Simulation summary

| Crystal | Case | Theory | Remark | Quadrupole coupling C_Q of ¹⁷O [MHz] |
|---|---|---|---|---|
| a-InGaZnO4 (low density, 4.75 g/cc) | O atom (bonded to 2 In and 1 Ga; 3.21 Å from the defect) at interstitial H (charge -1; as H on metal; nearest metals Ga at 1.6 Å, Ga at 2.0 Å, Ga at 2.8 Å, Zn at 3.3 Å and In at 3.4 Å) | LAK on r2SCAN geometries | such values missed their lab check; a learned potential made the glass; usually not the lowest form at this charge | 4.72 |